DFT results

Q: What does DFT-LDA give for Au3Co2NiO6 (C2/m) (remark: not the ground state)?
A: The net spin moment is 0.07 μ_B/atom.

Q: What does OFR2 give for AlCaGa3 (I4mm)?
A: The formation energy is -0.35 eV/atom.

Q: What does PET-OMAD-S (machine-learned potential) give for Ag2BaMgO8V2 (P-3) (+0.75% [1-100] uniaxial strain) (remark: without LO-TO splitting)?
A: The top zone-centre optical mode is 857 cm⁻¹.

Q: What does r2SCAN+rVV10 give for HfReS2Te2 (P3m1)?
A: The C33 is 43.67 GPa, the C44 is 10.44 GPa and the Voigt-Reuss-Hill Poisson ratio ν_VRH is 0.318.

Task: estimate the r2SCAN+D3(BJ)-ATM result for Hf3ON (R3m).
Answer: formation energy -1.84 eV/atom

Q: What does DFT (PBEsol) give for AgHf2Pd (P4/mmm) (using the Lu2PdAg cell parameters)?
A: The near-Fermi-level density of states (DOS, window half-width ≈ 0.2 eV) is 1.134 states/eV per atom.

Task: estimate the GW (G0W0@HSE06) result for indium tantalate (I4_1/a) (using the BiTaO4 cell parameters).
Answer: computed smallest valence-to-conduction band gap at the same k-point 4.075 eV

Q: What does r2SCAN meta-GGA give for AlLuO6Y2 (R-3) (+2% equibiaxial strain in (10-10), other strain components zero)?
A: The computed band gap is 4.70 eV.